| Formula | Method | Remark | ΔE_elec of reaction [eV] | Free energy change of the reaction at 200 °C, 1 bar of each gas [eV] | Free energy change of the reaction at 300 °C, 1 bar of each gas [eV] | Free energy change of the reaction at 400 °C, 1 bar of each gas [eV] |
|---|---|---|---|---|---|---|
| the reaction Mo((CH3)3CN)2Cl2(g) + 3/5 N2O(g) → Mo(s) + 8/5 CH3C(CH3)NH(g) + 8/5 CH3CN(g) + 3/10 O2(g) + 2 HCl(g) | rev-vdW-DF2 | this method missed its lab check, putting depositions too far uphill | 3.94 | 0.58 | -0.04 | -0.65 |